1. strontium gold bismuth oxide (Sr2AuBiO6) in C2/m, monoclinic: MACE-MPA-0+D3(BJ) (machine-learned potential) cell volume per atom 15.3 Å3/atom
2. Rb-Ba-Bi compound RbBaBi in P4/nmm, tetragonal: PET-OMat-S+D3(BJ) (machine-learned potential) ΔHf -0.63 eV/atom
3. Mg-In compound Mg3In in P63/mmc, hexagonal: vdW-DF-cx D(E) averaged from about 0.2 eV below to about 0.2 eV above EF 0.422 states/eV per atom
4. Li-Pd-Ga compound Li2PdGa in F-43m, cubic: rSCAN cell volume per atom 13.8 Å3/atom
5. Ca2MgSe3 in P-3m1: vdW-DF3-opt2 effective mass of electrons 0.42 m0
6. Sr2Sb2O2S3 in C2/m, monoclinic: BEEF-vdW (remark: without LO-TO splitting) maximum zone-center phonon frequency (no LO-TO splitting) 613 cm^-1
7. La-Ni-Sn compound La2Ni2Sn in Immm, orthorhombic: optB88-vdW (remark: doubtful: it includes the strain energy of another functional's geometry) ΔHf -0.59 eV/atom
8. potassium lithium mercury fluoride (KLiHgF6) in P312, trigonal: PET-MAD-S 1.6 (machine-learned potential) ΔHf -1.96 eV/atom
9. Ca2MgAsSb in Cmc21: DFT (LDA) cell volume per atom 26.5 Å3/atom
10. CsTlCu2Br2Cl2 in C2: DFT-PBEsol ΔHf -0.90 eV/atom
11. Ba-Lu-Ag compound BaLu2Ag3 in P4/mmm, tetragonal: mBEEF ΔHf -0.33 eV/atom
12. Ba-Ca-La-Ir compound BaCa2LaIr in P4/mmm, tetragonal, lattice fixed to that of BaCa2LaNi: optB88-vdW D(E) averaged from about 0.2 eV below to about 0.2 eV above EF 0.842 states/eV per atom